1. MgSc2S4 in Fd-3m, ion: Mg, by: vacancy, directions: 1: r2SCAN+rVV10 (on a learned potential's structures, which DFT didn't relax again where its forces were small, with any size correction from that potential's own relaxations) Mg vacancy migration barrier along the lowest-energy path 0.47 eV